A freestanding sheet of ordered SnSe1.5Te0.5 (on the lattice of W2Se3Te) was studied in rSCAN, where its electronic density of states near the Fermi level (within about 0.2 eV) equals 0.321 states/eV per atom. Ge2GaSbTe5 (R3m) was studied in rev-vdW-DF2, where its electronic density of states near the Fermi level (within about 0.2 eV) equals 0.336 states/eV per atom. SnMoTe4 (P2/m) was studied in rSCAN, where its electronic density of states near the Fermi level (within about 0.2 eV) equals 0.606 states/eV per atom. Within WC, CoAg2Cu (Pmm2) (at 12 GPa) is found to have an electronic density of states near the Fermi level (within about 0.2 eV) of 0.875 states/eV per atom, a spin polarisation in the vicinity of the Fermi level of -64.01 % and a largest on-site spin moment of 1.551 μB. Within DFT-r2SCAN, ordered Ta1.5Nb1.5Sb (Pmm2) (remark: doubtful) is found to have an electronic density of states near the Fermi level (within about 0.2 eV) of 0.374 states/eV per atom. Within PBE+SOC, cubic perovskite PbMoO3 (Pm-3m) is found to have an electronic density of states near the Fermi level (within about 0.2 eV) of 0.448 states/eV per atom. Within revPBE, a sheet of InAsS4 (+1% biaxial strain in its plane) (remark: doubtful: the average over energy may be far from the value at the Fermi level itself, and can even change the other way) is found to have an electronic density of states near the Fermi level (within about 0.2 eV) of 0.410 states/eV per atom. In4C2Sn (R3m) (+4.5% biaxial strain in the (0001) plane) was studied in rev-vdW-DF2, where its electronic density of states near the Fermi level (within about 0.2 eV) equals 0.360 states/eV per atom and its average in-plane normal stress (+ tensile, − compressive) equals 4.760 GPa. In4NAs3 (R3m) (-2.4% biaxial strain in the (10-10) plane) was studied in DFT-PBE, where its electronic density of states near the Fermi level (within about 0.2 eV) equals 0.076 states/eV per atom. Within DFT (LDA), rock-salt TiN (+3% biaxial strain in the (001) plane) is found to have an electronic density of states near the Fermi level (within about 0.2 eV) of 0.416 states/eV per atom, a mean carrier speed at the Fermi energy of 7.111 10⁵ m/s, a strain energy of 35.96 meV per atom and an average in-plane normal stress (+ tensile, − compressive) of 19.20 GPa. Within DFT-PBEsol, TaVO4 (tantalum vanadium oxide) (Cmmm) (on the lattice of TaNbO4) is found to have an electronic density of states near the Fermi level (within about 0.2 eV) of 0.488 states/eV per atom, a spin polarisation in the vicinity of the Fermi level of 81.39 % and a largest on-site spin moment of 1.602 μB. ordered Cd0.75Zn0.25Te (Cmmm) was studied in DFT-PBEsol, where its electronic density of states near the Fermi level (within about 0.2 eV) equals 0.327 states/eV per atom.